Computed values

formula & space group & system & theory & remark & formation energy [eV] \\
\hline
K2SnSe3 & P-1 & neutral Se-on-Sn antisite, 36-atom cell, from the pure elements & DFT-HSE06 & - & 2.3 \\
monoclinic SnIn$_{3}$Ag$_{10}$Sb$_{2}$ & Pm & neutral In on the Ag site (In$_\text{Ag}$) (site 3 of 10), supercell size: 32 atoms, reference: pure elements & vdW-DF-cx & doubtful: it includes the strain energy of another functional's geometry & 0.3 \\
monoclinic Cd$_{2}$Cs$_{2}$SPo$_{2}$ & C2/m & neutral native S interstitial (S$_\text{i}$), supercell size: 28 atoms, reference: pure elements & DFT-r2SCAN & - & 0.5 \\
trigonal PdZrMg & P31m & neutral Mg vacancy (V$_\text{Mg}$), supercell size: 27 atoms, reference: pure elements & mBEEF & doubtful: it includes the strain energy of another functional's geometry & 0.6 \\
orthorhombic CdPbSTe & Pmm2 & neutral Cd vacancy (V$_\text{Cd}$), supercell size: 32 atoms, reference: pure elements & rVV10 & doubtful: a reported test of magnetic order or of stability may not show what is said of it & 0.6 \\
tetragonal Ga$_{6}$PtSr & P4/mmm & neutral interstitial H (H$_\text{i}$), supercell size: 32 atoms, reference: pure elements & PET-MAD-S 1.6 (machine-learned potential) & - & 0.6 \\
Pb7S5Se2 & P-1 & neutral Se vacancy, 28-atom cell, from the pure elements & r2SCAN+SOC & doubtful: it includes the strain energy of another functional's geometry & 2.0 \\
TaW2MoS8 & P1 & neutral S-on-W antisite (site 1 of 2), 24-atom cell, from the pure elements & HSE06+D3(BJ) & doubtful: it includes the strain energy of another functional's geometry & 4.8 \\